DFT results

[r2SCAN+SOC] hexagonal Ag5Pt (P-6m2), Cu-on-Ag substitution (site 2 of 3), 1 in 20 (remark: doubtful: it includes the strain energy of another functional's geometry): energy of substitution = 0.35 eV